crystal	case	method	remark	result
SiOCH, modeled as methylated amorphous SiO2 with 2.8 Si-CH3 and 1.4 OH per nm²	reaction Mo(cht)(CO)3 → Mo(cht)(CO)2* + CO (Mo(cht)(CO)3 = tricarbonyl(cycloheptatriene)molybdenum), 1.45 nm² cell	r²SCAN+rVV10	this method missed its lab check on barriers; one patch of a glass that a learned potential made; the slab may have a lower form	activation barrier (from the adsorbed state) 1.74 eV; transition-state energy (relative to the separated reactants) 0.92 eV
Si(100)-(2×1), with one F on each dimer atom	etch step (*Ge)(*Si)(*SiF)SiF → the surface without it + SiF2(g) (SiF2 leaving, with its neighbour's F; Ge in place of one of the site's Si neighbours), 1.18 nm² cell	HSE06-D3(BJ)//r²SCAN+rVV10	r2SCAN+rVV10 missed its lab check on barriers; a spin crossing wasn't calculated; for the first to leave a perfect terrace; the products lie above the transition state; the saddle covers only part of the step	activation barrier 4.12 eV; overall barrier (largest rise from any state to a later one, desorption included) 4.77 eV